Relaxed structures from a DFT study of the gas-phase protolysis Pt(CH3)F(CO)2 + HF → PtF2(CO)2 + CH4

They can include metastable forms and fragments. Learned potentials proposed many of the starting structures.

A free molecule (3 C, 1 F, 3 H, 2 O and 1 Pt atoms, singlet), relaxed in ωB97X-D3(BJ):
10
pbc="F F F"
Pt -0.346 -0.044 0.352
C 1.538 0.328 -0.375
H 2.138 0.534 0.522
H 1.958 -0.532 -0.917
H 1.552 1.206 -1.04
C -0.874 -0.37 -1.389
O -1.172 -0.565 -2.469
C -2.108 -0.361 1.303
O -3.059 -0.525 1.885
F 0.373 0.33 2.128

The reactants' complex (3 C, 2 F, 4 H, 2 O and 1 Pt atoms, singlet), relaxed in ωB97X-D3(BJ):
12
pbc="F F F"
Pt -0.173 -0.225 -0.081
C 1.744 -0.387 -0.79
H 2.341 -0.756 0.058
H 1.91 -1.032 -1.664
H 2.059 0.641 -1.026
C -0.704 -1.354 -1.437
O -1.001 -2.052 -2.282
C -2.03 0.023 0.746
O -3.084 0.063 1.136
F 0.633 0.966 1.289
F -1.269 2.256 2.15
H -0.427 1.857 1.901
